DFT results

According to r2SCAN+rVV10, a 3-atom Pt cluster on the bare GaAs(110) surface (best structure found, including reacted configurations) (remark: it reacts with the surface, and a lower structure may well be missing) has a shortest intracluster Pt–Pt distance of 2.78 Å, a closest contact with a surface Ga atom of 2.41 Å, a sum of the Bader charges of the cluster atoms of -1.95 e, a m_s of the cluster (Hirshfeld, net) of 0.0 Bohr magnetons and a cluster adhesion energy referenced to the unrelaxed gas-phase cluster in its supported shape (positive means bound) of 12.49 eV.

At the r2SCAN+rVV10 level, Pt 3-mer on clean Ge(100) reconstructed p(2×2) with buckled dimers (best structure found, including reacted configurations) (remark: an atom lies within the surface; it reacts with the surface, and a lower structure may well be missing) shows a shortest intracluster Pt–Pt distance of 2.75 Å, a closest contact with a surface Ge atom of 2.33 Å, a sum of the Bader charges of the cluster atoms of -2.23 e, a m_s of the cluster (Hirshfeld, net) of 0.1 Bohr magnetons and a cluster adhesion energy referenced to the unrelaxed gas-phase cluster in its supported shape (positive means bound) of 13.35 eV.